Computed values

Compound  Space group  Functional  Mean distance from Hf to its 4 nearest neighbours [Å]
HfSi₂N₄  Pm  GGA-PBE  2.016